Calculated properties

Q: What does r2SCAN+rVV10 give for a cluster of 3 iron atoms on hydroxylated monoclinic HfO2(-111) with 2.3 terminal OH per nm² and 2.3 bridging OH per nm² (lowest heaped or upright form) (remark: may include a change of the surface itself)?
A: The minimum Fe-Fe interatomic distance in the cluster is 2.22 Å, the shortest distance to a surface O atom is 2.04 Å, the net atomic charge summed over the cluster, Bader method is 0.57 e, the sum of the Hirshfeld spin moments of the cluster atoms is 8.7 μB and the cluster adhesion energy referenced to the unrelaxed gas-phase cluster in its supported shape (positive means bound) is 3.14 eV.